First-principles data

Sc₂Ge₂Te₅ (P-3m1), +1% uniaxial strain along [11-20]
functional: LDA
calculated Eg^dir: 0.736 eV

layered LiCoO₂ (R-3m)
functional: GW (G0W0@PBE)
calculated bandgap energy: 1.94 eV